Computed values

a mean-field microkinetic model on rev-vdW-DF2 (worse than guessing on published processes) predicts that the HfBr$_4$/SiH$_3$CH$_3$ thermal ALD process for HfSi on Si-terminated HfSi(210) (b < c < a setting) (doses: 10 Pa for 2 s then 100 Pa for 10 s, with 5 s purges) (remark: this model missed its lab check; saturation is unsure, as dense layers rebuild the surface; no growth of HfSi, with solid C favoured; that may be false, as this functional puts deposition too far uphill) has a net GPC (Hf, 400 °C) of 0.00 atoms/nm² and a net GPC (Si, 400 °C) of 0.00 atoms/nm².